Computed values

We ran VASP (PBEsol) on CuGaSe2, doped with 10^16 cm⁻³ Be, grown at 950 °C with anion share 1 and copper share 1 and found that its supersaturation is -1.22 eV.
We ran HSE06 defect and phase energies in mass action on InSe containing 10^17.5 Cd atoms/cm³, grown at 600 °C and anion richness 0.6 (0 = anion-poor, 1 = anion-rich) and found that its supersaturation is 0.0632 eV.
We ran HSE (33% exact exchange) defect and phase energies in mass action on 48% ZnTe-alloyed MgTe:Li (N_Li = 10^17.65 cm⁻³, T_growth = 600 °C, anion share = 1) and found that its supersaturation is -0.284 eV.
We ran our DFT code (r2SCAN) on CuInSe2 doped to 10^18.6 cm⁻³ with cadmium and prepared at a growth temperature of 550 °C, a copper share of 1 and an anion share of 1 and found that its supersaturation is -0.422 eV.